DFT results

PET-MAD-S 1.6 (machine-learned potential) run on ScAg₅Si (#123) (remark: doubtful: it relaxed to a cell whose proportions differ from the given one's by over 8%) finished: formation energy = 0.08 eV/atom
r2SCAN run on RbKAlF₅ (#47) finished: formation energy = -3.52 eV/atom
r2SCAN run on K2CaSnGeS4 (Cm) finished: formation energy = -1.23 eV/atom
HSE06 run on InGaBSb₃ (#9) finished: formation energy = 0.04 eV/atom
PET-OMat-S+D3(BJ) (machine-learned potential) run on Al₂PAs (#122) finished: formation energy = -0.49 eV/atom
PBEsol run on Co₄Ti₃Al (#229) finished: formation energy = -0.49 eV/atom
r2SCAN run on MgCd₂HgTe₄ (#6) finished: formation energy = -0.59 eV/atom
r2SCAN run on Sr₆ZrO₈ (#225) finished: formation energy = -3.20 eV/atom
vdW-DF-C09 run on MgYAu₂ (#225) (remark: doubtful: it includes the strain energy of another functional's geometry) finished: formation energy = -0.81 eV/atom
MS-PBEl run on CoNiSi2 (Pmn21) (remark: doubtful: it includes the strain energy of another functional's geometry) finished: formation energy = -0.47 eV/atom
PBEsol run on In₂B₃As₄Sb (#8) finished: formation energy = 0.18 eV/atom
SevenNet-l3i5 (machine-learned potential) run on Sr2SnO3F2 (P4/nmm) finished: formation energy = -2.78 eV/atom
HSE06 run on HfTi3N4 (Pmm2) (remark: doubtful: it includes the strain energy of another functional's geometry) finished: formation energy = -1.70 eV/atom
PET-OMat-S (machine-learned potential) run on Ta2NbGeSi5 (C2) finished: formation energy = -0.45 eV/atom
vdW-DF-cx run on WRuAg2 (Ama2) (remark: doubtful: it includes the strain energy of another functional's geometry) finished: formation energy = 0.55 eV/atom
r²SCAN+rVV10 run on NaCd₂GaO₄ (#121) (remark: doubtful: it relaxed to a cell whose proportions differ from the given one's by over 8%) finished: formation energy = -1.63 eV/atom
r²SCAN+rVV10 run on In₄GaSb₅ (#44) (remark: doubtful: it includes the strain energy of another functional's geometry) finished: formation energy = -0.19 eV/atom
PET-MAD-S 1.6 (machine-learned potential) run on K₃Ag₂AuF₆ (#12) finished: formation energy = -1.99 eV/atom
HSE06 run on GaAl2BAs4 (P3m1) (remark: doubtful: it includes the strain energy of another functional's geometry) finished: formation energy = -0.27 eV/atom
MACE-MPA-0 (machine-learned potential) run on CdMgO2 (P63/mmc) finished: formation energy = -1.35 eV/atom
PET-OMAD-S (machine-learned potential) run on SrGaAlTeSe₃ (#39) finished: formation energy = -1.04 eV/atom
PBEsol run on BeZnS₂ (#115) finished: formation energy = -0.94 eV/atom
LDA run on In₅AlN₄As₂ (#156) (remark: doubtful: it includes the strain energy of another functional's geometry) finished: formation energy = -0.07 eV/atom
MACE-MPA-0 (machine-learned potential) run on Cs₃AuBr₂ (#139) finished: formation energy = -1.39 eV/atom